Simulation summary

formula	space group	case	method	remark	result
NbMoSeTe3	P3m1	neutral Mo-on-Se antisite, 24-atom cell, from the pure elements	PBEsol	doubtful: it includes the strain energy of another functional's geometry	formation energy 4.48 eV
YIn₆GaN₈	No. 111	Vac_{N}× center (next to 3 In and 1 Y), 32-atom simulation cell	PBEsol	doubtful	calculated widest gap near the Fermi level 0.978 eV
ordered HfSe₁.₂₅S₀.₇₅	No. 6	-	HSE06+D3(BJ)	-	calculated band gap 0.89 eV
Al₇P₄As₃	No. 5	Se_{P} center (site 2 of 2), 1 in every 8 substituted	r2SCAN	-	substitution energy 0.81 eV
V₅Mo₂	-	(100)-oriented slab, film thickness ~9 Å, {332}-oriented with respect to the parent cubic axes, Ta in place of the outermost V	HISS	-	density of states within about 0.2 eV of the Fermi level 0.561 states/eV per atom
In₆AlAs₆Sb	No. 160	P_{As} center (site 6 of 6), 16.7% P-doped	r2SCAN	-	lattice constant a 4.297 Å; lattice constant c 74.04 Å; mean distance from the doped site to its 4 nearest neighbours 2.594 Å; change in volume per atom -1.437 %
Ba₅Ca (101)	No. 123	13.7 Å slab	vdW-DF2	-	density of states within about 0.2 eV of the Fermi level 1.604 states/eV per atom
Zn3S2Te	R3m	neutral Te vacancy, 24-atom cell, from the pure elements	BLYP+D3(BJ)	-	formation energy 2.09 eV
Mg₂AgGaSeS₃	No. 8	-	PBEsol	-	volume 22.5 Å³ per atom
ordered ZnSe₀.₁₂₅Te₀.₈₇₅	No. 25	Cu_{Zn} center (site 5 of 6), 1 in every 16 substituted	AK13	-	calculated widest gap near the Fermi level 1.883 eV; calculated gap between filled and empty levels 0.000 eV
YIrSn (001)	No. 62	8.0 Å slab	r2SCAN	-	surface energy 1.44 J/m²
ordered Cd₀.₇₅Hg₀.₂₅S	No. 115	P_{S} center (next to 4 Cd), 1 in every 16 substituted	HSE06	-	substitution energy 2.81 eV